{"formula": "Se3 Sn1 Te1 Zn2", "sg": "Cm", "xc": "PET-MAD-S 1.6 (machine-learned potential)", "shear modulus (Hill average) [GPa]": 22.84, "Young's modulus (Hill average) [GPa]": 57.58, "highest zone-centre vibration of the computed cell [cm⁻¹]": 222.0, "energy of mixing from Zn2SnSe4 and Zn2SnTe4 in the P-42m structure [meV/atom]": 7.654, "Poisson's ratio (Hill average)": 0.261, "longitudinal speed of sound in a polycrystal [km/s]": 3.636}
{"formula": "Mn1 P4 Ru1", "sg": "P2/m", "xc": "DFT-r2SCAN", "remark": "doubtful", "shear modulus (Hill average) [GPa]": 114.7, "Young's modulus (Hill average) [GPa]": 269.8, "Poisson's ratio (Hill average)": 0.176, "longitudinal speed of sound in a polycrystal [km/s]": 7.382, "transverse speed of sound in a polycrystal [km/s]": 4.627, "elastic Debye temperature [K]": 622.7}
{"formula": "In1 O3 Si1", "sg": "P-31m", "xc": "MACE-MPA-0 (machine-learned potential)", "shear modulus (Hill average) [GPa]": 53.23, "Young's modulus (Hill average) [GPa]": 135.9, "elastic constant C11 [GPa]": 196.0, "elastic constant C12 [GPa]": 73.62, "elastic constant C13 [GPa]": 56.36, "elastic constant C33 [GPa]": 156.6}
{"formula": "Ba3 Ge1 O5", "sg": "P-43m", "xc": "SevenNet-l3i5 (machine-learned potential)", "shear modulus (Hill average) [GPa]": 23.76, "Young's modulus (Hill average) [GPa]": 64.13, "elastic constant C11 [GPa]": 92.27, "elastic constant C12 [GPa]": 60.27, "elastic constant C44 [GPa]": 30.98, "Poisson's ratio (Hill average)": 0.349}
{"formula": "Al5 Ga1 Sb6", "sg": "C222", "xc": "DFT-r2SCAN", "shear modulus (Hill average) [GPa]": 32.62, "Young's modulus (Hill average) [GPa]": 81.83, "Poisson's ratio (Hill average)": 0.254, "Vickers hardness (empirical estimate) [GPa]": 4.925, "longitudinal speed of sound in a polycrystal [km/s]": 4.746}
{"formula": "P1 Pd1 Y1", "sg": "P6_3/mmc", "xc": "DFT-HSE06", "shear modulus (Hill average) [GPa]": 51.12, "Young's modulus (Hill average) [GPa]": 134.6, "elastic constant C11 [GPa]": 225.9, "elastic constant C12 [GPa]": 117.1, "elastic constant C13 [GPa]": 72.82, "elastic constant C33 [GPa]": 156.5}
{"formula": "Ga5 P4 Sb1", "sg": "Cm", "xc": "PET-OMAD-S (machine-learned potential)", "shear modulus (Hill average) [GPa]": 39.40, "Young's modulus (Hill average) [GPa]": 99.78, "highest zone-centre vibration of the computed cell [cm⁻¹]": 364.2, "Poisson's ratio (Hill average)": 0.266, "Vickers hardness (empirical estimate) [GPa]": 5.949, "longitudinal speed of sound in a polycrystal [km/s]": 5.191}
{"formula": "Ag2 Ga2 Se1 Te3", "sg": "C2", "xc": "PET-OMAD-S (machine-learned potential)", "shear modulus (Hill average) [GPa]": 16.39, "Young's modulus (Hill average) [GPa]": 44.11, "highest zone-centre vibration of the computed cell [cm⁻¹]": 217.1, "Poisson's ratio (Hill average)": 0.345, "longitudinal speed of sound in a polycrystal [km/s]": 3.413, "transverse speed of sound in a polycrystal [km/s]": 1.659}
{"formula": "Cd4 S1 Se1 Te2", "sg": "Amm2", "xc": "PET-OMAD-S (machine-learned potential)", "shear modulus (Hill average) [GPa]": 14.23, "Young's modulus (Hill average) [GPa]": 38.77, "highest zone-centre vibration of the computed cell [cm⁻¹]": 244.4, "Poisson's ratio (Hill average)": 0.362, "longitudinal speed of sound in a polycrystal [km/s]": 3.425, "transverse speed of sound in a polycrystal [km/s]": 1.591}
{"formula": "Ca1 Cu1 Ga1 Y1", "sg": "F-43m", "xc": "PET-OMat-S (machine-learned potential)", "shear modulus (Hill average) [GPa]": 28.78, "Young's modulus (Hill average) [GPa]": 73.30, "elastic constant C11 [GPa]": 78.60, "elastic constant C12 [GPa]": 41.66, "elastic constant C44 [GPa]": 38.74, "Poisson's ratio (Hill average)": 0.274}
{"formula": "Pb1 Si5 Sn2", "sg": "Cm", "xc": "DFT (LDA)", "shear modulus (Hill average) [GPa]": 45.01, "Young's modulus (Hill average) [GPa]": 111.0, "highest zone-centre vibration of the computed cell [cm⁻¹]": 488.0, "Poisson's ratio (Hill average)": 0.233, "longitudinal speed of sound in a polycrystal [km/s]": 5.099, "transverse speed of sound in a polycrystal [km/s]": 3.008}
{"formula": "Ag1 Pd2 V1", "sg": "Fmmm", "xc": "PET-OMat-S (machine-learned potential)", "shear modulus (Hill average) [GPa]": 63.96, "Young's modulus (Hill average) [GPa]": 166.2, "highest zone-centre vibration of the computed cell [cm⁻¹]": 216.5, "Poisson's ratio (Hill average)": 0.299, "longitudinal speed of sound in a polycrystal [km/s]": 4.716, "transverse speed of sound in a polycrystal [km/s]": 2.523}
{"formula": "Co1 Ni2 Ru2", "sg": "Immm", "xc": "PET-OMat-S (machine-learned potential)", "shear modulus (Hill average) [GPa]": 110.2, "Young's modulus (Hill average) [GPa]": 284.1, "Poisson's ratio (Hill average)": 0.289, "longitudinal speed of sound in a polycrystal [km/s]": 5.941, "transverse speed of sound in a polycrystal [km/s]": 3.238, "elastic Debye temperature [K]": 470.3}
{"formula": "Ca2 N1 Sb1 Sr1", "sg": "P4/mmm", "xc": "DFT-PBEsol", "shear modulus (Hill average) [GPa]": 48.23, "Young's modulus (Hill average) [GPa]": 113.2, "elastic constant C11 [GPa]": 124.3, "elastic constant C12 [GPa]": 33.25, "elastic constant C13 [GPa]": 19.89}
{"formula": "N6 Ti2 V1 Zr3", "sg": "P-3m1", "xc": "PET-OMat-S (machine-learned potential)", "shear modulus (Hill average) [GPa]": 132.2, "Young's modulus (Hill average) [GPa]": 335.7, "elastic constant C11 [GPa]": 395.9, "elastic constant C12 [GPa]": 146.1, "elastic constant C13 [GPa]": 174.6, "elastic constant C33 [GPa]": 401.5}
{"formula": "S8 Si1 V4", "sg": "F-43m", "xc": "PET-OMat-S (machine-learned potential)", "shear modulus (Hill average) [GPa]": 37.89, "Young's modulus (Hill average) [GPa]": 96.96, "elastic constant C11 [GPa]": 124.4, "elastic constant C12 [GPa]": 47.64, "elastic constant C44 [GPa]": 37.57, "Poisson's ratio (Hill average)": 0.279}